Calculated properties

A neutral C vacancy (next to 1 Mo and 3 Si) in Ti2Si2MoC5 in R3m (40-atom cell) was studied in HSE06, where its DOS within ~0.4 eV of E<sub>F</sub> equals 0.174 states/eV per atom.

Within WC, Hf substituting for Ti in ZrTiPd in I4mm (1 in 9) is found to have a DOS within ~0.4 eV of E<sub>F</sub> of 0.814 states/eV per atom.

the Cu-Ni compound Cu<sub>4</sub>Ni in I4/m, no. 87 was studied in HSE12s, where its DOS within ~0.4 eV of E<sub>F</sub> equals 0.275 states/eV per atom.

Within r²SCAN, the Ta-Ir compound Ta<sub>3</sub>Ir in Pm-3n, no. 223 is found to have a DOS within ~0.4 eV of E<sub>F</sub> of 0.482 states/eV per atom.

the Mg-Ru-Ni-Ga compound MgRuNiGa in F-43m, no. 216 was studied in LDA, where its DOS within ~0.4 eV of E<sub>F</sub> equals 0.463 states/eV per atom.

Within PBEsol+SOC, BaSi<sub>2</sub> (barium disilicide) in P6/mmm, no. 191 is found to have a DOS within ~0.4 eV of E<sub>F</sub> of 0.541 states/eV per atom.

Within HSE06, a neutral C interstitial in Ta4WC2N3 in P3m1 (40-atom cell) (remark: doubtful: the average over energy may be far from the value at the Fermi level itself, and can even change the other way) is found to have a DOS within ~0.4 eV of E<sub>F</sub> of 0.201 states/eV per atom.

Within r2SCAN+rVV10, Vac<sub>Ru</sub><sup>0</sup> in RuCs<sub>2</sub>Cl<sub>5</sub>Br in I4mm, no. 107 (36 atoms/cell) is found to have a DOS within ~0.4 eV of E<sub>F</sub> of 0.295 states/eV per atom, a spin polarization around the Fermi energy of -86.92 %, a total magnetization of the cell of 6 μ_B and a maximum spin magnetic moment on a single atom of 1.587 μ_B.

Within SCAN, Pb<sub>Al</sub> (site 4 of 7) in W-Al compound WAl<sub>4</sub> in Cm, no. 8 (on 1 of 24 sublattice sites) is found to have a DOS within ~0.4 eV of E<sub>F</sub> of 0.248 states/eV per atom.

Vac<sub>Y</sub><sup>0</sup> in ZnCuAgY<sub>3</sub>Mg<sub>3</sub> in P-6, no. 174 (27 atoms/cell) was studied in LDA, where its DOS within ~0.4 eV of E<sub>F</sub> equals 0.830 states/eV per atom.

Within r²SCAN, the Pd-Ag-Sn compound Pd<sub>6</sub>Ag<sub>5</sub>Sn in P2/m, no. 10 is found to have a DOS within ~0.4 eV of E<sub>F</sub> of 0.262 states/eV per atom.

the Cu-Zn-Bi compound CuZnBi in F-43m, no. 216 was studied in WC, where its DOS within ~0.4 eV of E<sub>F</sub> equals 0.328 states/eV per atom.

Within PBEsol, Sn substituting for In in Pd3In in Pm-3m (1 in 8) is found to have a DOS within ~0.4 eV of E<sub>F</sub> of 0.736 states/eV per atom.

Within r²SCAN, In<sub>Sc</sub> (12-fold site) in Sc<sub>3</sub>AsTe in P2<sub>1</sub>/m, no. 11 (on 1 of 18 sublattice sites) is found to have a DOS within ~0.4 eV of E<sub>F</sub> of 0.696 states/eV per atom.

Sr<sub>Ba</sub> in barium platinum silicide BaPt<sub>4</sub>Si<sub>4</sub> in I4/m, no. 87 (on 1 of 4 sublattice sites) was studied in HSE06, where its DOS within ~0.4 eV of E<sub>F</sub> equals 0.189 states/eV per atom.

Within r2SCAN+SOC, a neutral Ga vacancy (site 3 of 5) in Ba2CuGa7 in P4mm (30-atom cell) is found to have a DOS within ~0.4 eV of E<sub>F</sub> of 0.376 states/eV per atom.

Sb substituting for Si in Co2FeSi in Fm-3m (1 in 8) was studied in LDA, where its DOS within ~0.4 eV of E<sub>F</sub> equals 1.262 states/eV per atom, its total magnetization of the cell equals 39.32 μ_B and its maximum spin magnetic moment on a single atom equals 2.593 μ_B.

Te<sub>Ni</sub> (site 1 of 2) in calcium nickel oxide CaNi<sub>4</sub>O<sub>8</sub> in R-3m, no. 166 (on 1 of 8 sublattice sites) was studied in r²SCAN, where its DOS within ~0.4 eV of E<sub>F</sub> equals 0.270 states/eV per atom, its spin polarization around the Fermi energy equals 30.88 %, its total magnetization of the cell equals 5.816 μ_B and its maximum spin magnetic moment on a single atom equals 1.702 μ_B.

Within r2SCAN+rVV10, Bi<sub>W</sub> (next to 1 S and 5 Se) in W<sub>3</sub>TaS<sub>3</sub>Se<sub>5</sub> in P1, no. 1 (on 1 of 6 sublattice sites) is found to have a DOS within ~0.4 eV of E<sub>F</sub> of 0.412 states/eV per atom.

Al<sub>Ga</sub> in vanadium gallium silicide V<sub>5</sub>Ga<sub>2</sub>Si in I4/mcm, no. 140 (25% Al-doped) was studied in PBEsol+SOC, where its DOS within ~0.4 eV of E<sub>F</sub> equals 0.637 states/eV per atom.

Within AM05, Mg11YCu in C2/m (remark: doubtful) is found to have a DOS within ~0.4 eV of E<sub>F</sub> of 0.495 states/eV per atom.

Within PBEsol, As<sub>Pb</sub> (9-fold site) in Th-Pb compound Th<sub>5</sub>Pb<sub>4</sub> in P6<sub>3</sub>/mcm, no. 193 (on 1 of 16 sublattice sites) is found to have a DOS within ~0.4 eV of E<sub>F</sub> of 0.866 states/eV per atom.

Within r²SCAN, TiMo3N4 in P3m1 is found to have a DOS within ~0.4 eV of E<sub>F</sub> of 0.399 states/eV per atom.

Bi<sub>Ni</sub> in β-MnNi (25% Bi-doped) was studied in PBEsol (remark: doubtful), where its DOS within ~0.4 eV of E<sub>F</sub> equals 0.994 states/eV per atom, its spin polarization around the Fermi energy equals -12.31 %, its total magnetization of the cell equals 7.909 μ_B and its maximum spin magnetic moment on a single atom equals 3.181 μ_B.

Within PBEsol, Vac<sub>Y</sub><sup>0</sup> in yttrium platinum aluminum silicide Y<sub>3</sub>PtAl<sub>3</sub>Si<sub>2</sub> in P-62m, no. 189 (27 atoms/cell) is found to have a DOS within ~0.4 eV of E<sub>F</sub> of 0.333 states/eV per atom.

Vac<sub>Pt</sub><sup>0</sup> (13-fold site) in platinum palladium germanide Pt<sub>2</sub>PdGe in Fmmm, no. 69 (32 atoms/cell) was studied in v2-sregTM, where its DOS within ~0.4 eV of E<sub>F</sub> equals 0.389 states/eV per atom.

Within WC, the scandium cobalt zinc germanide ScCo<sub>2</sub>ZnGe<sub>2</sub> in P-3m1, no. 164 is found to have a DOS within ~0.4 eV of E<sub>F</sub> of 0.664 states/eV per atom.

Within r²SCAN, In substituting for Ga (3-fold site) in GaB3N2P2 in Cm (1 in 4) is found to have a DOS within ~0.4 eV of E<sub>F</sub> of 0.098 states/eV per atom.

Vac<sub>Ag</sub><sup>0</sup> in Y-Ag-Al compound Y<sub>3</sub>Ag<sub>2</sub>Al in P-3m1, no. 164 (36 atoms/cell) was studied in MS-B86bl, where its DOS within ~0.4 eV of E<sub>F</sub> equals 0.741 states/eV per atom.

Within PBEsol, the La-Ag-Al compound LaAg<sub>2</sub>Al<sub>2</sub> in I4/mmm, no. 139 is found to have a DOS within ~0.4 eV of E<sub>F</sub> of 0.633 states/eV per atom.

Within r²SCAN, Cd<sub>Sc</sub> (15-fold site) in scandium silicide Sc<sub>5</sub>Si<sub>3</sub> in P6<sub>3</sub>/mcm, no. 193 (on 1 of 20 sublattice sites) is found to have a DOS within ~0.4 eV of E<sub>F</sub> of 0.589 states/eV per atom.

Within optB88-vdW, Ti<sub>6</sub>TeSe in Pm-3, no. 200 is found to have a DOS within ~0.4 eV of E<sub>F</sub> of 1.371 states/eV per atom, a maximum zone-centre vibrational frequency of the computational cell of 287.1 cm^-1 and a mixing enthalpy with respect to Pm-3n Ti<sub>3</sub>Te and Pm-3n Ti<sub>3</sub>Se of 13.86 meV atom⁻¹.